ordered GaP0.8Sb0.2 in I-4m2
functional: PBEsol
remark: doubtful
average high-frequency dielectric constant: 12.22
directionally averaged long-wavelength refractive index: 3.495

Rb2AgRhF6 in Fm-3m
functional: PBEsol
remark: doubtful
average high-frequency dielectric constant: 3.601
directionally averaged long-wavelength refractive index: 1.898

Cd2Zn3S3Se2 in R3m
functional: PBEsol
remark: doubtful
average high-frequency dielectric constant: 6.869
direction-averaged lattice contribution to the thermal conductivity at room temperature: 5.102 W/(m K)
lattice thermal conductivity perpendicular to the c axis at room temperature: 5.747 W/(m K)
lattice thermal conductivity parallel to c (300 K): 3.813 W/(m K)
average κL at room temperature (isotopically pure): 5.221 W/(m K)
directionally averaged long-wavelength refractive index: 2.621

Na2MgSiS4 in I-42m
functional: r²SCAN
average high-frequency dielectric constant: 4.205
directionally averaged long-wavelength refractive index: 2.051
birefringence Δn (ne − no): 0.097